When a Zn atom (bonded to 4 O; 3.66 Å from the defect) at an O vacancy holding one H (charge +1; as H on metal; the missing O was bonded to 1 Ga and 3 Zn; nearest metals Ga at 1.8 Å, Zn at 1.9 Å, Zn at 2.9 Å, Zn at 3.1 Å and Ga at 3.3 Å) in amorphous InGaZnO4 (cooled at 3 K/ps) is calculated with r²SCAN (remark: not checked against measurements; a learned potential made the glass; includes a lasting rearrangement of the glass; without the cell's charged background, about 0.2 eV higher per unit of positive charge; with the core hole its sign may differ), the initial-state contribution to the Zn 1s binding energy shift from the average over Zn atoms in the defect-free film is -0.25 eV and the Zn 1s BE shift (initial state only, same atom, defective minus pristine) is -0.01 eV.
When the product complex of the gas-phase reaction MoCl5 + Si(OCH3)(OSiH3)3 → Mo(OSi(OSiH3)3)Cl4 + CH3Cl (doublet; second reactant: a molecular model of a methoxy group; surface modeled: silica) is calculated with ωB97M-V//ωB97X-D3(BJ) (remark: not checked against measurements), the enthalpy at 298 K with respect to the infinitely separated reactants is -100.5 kJ/mol.